Simulation summary

HISS predicts that ZrSnO₄ (C2/c) has a calculated smallest direct gap of 6.248 eV.

HSE06 gives the (11-20) surface of BaSrCl4 (R-3m) (7.5 Å film) a mean NN distance of 2.998 angstrom, an extent of the slab's atomic coordinates along the surface normal of 5.224 angstrom and a minimum atomic pair distance r_min of 2.897 angstrom.

r²SCAN gives AuZnGe(110) (F4̄3m) (6.4 Å thick film) a mean NN distance of 2.577 angstrom, an extent of the slab's atomic coordinates along the surface normal of 4.597 angstrom and a minimum atomic pair distance r_min of 2.526 angstrom.

HSE06 gives ScTi₂Ga₄(101) (I4/mmm) (8.3 Å thick film) a calculated energy band gap of 0.00 eV.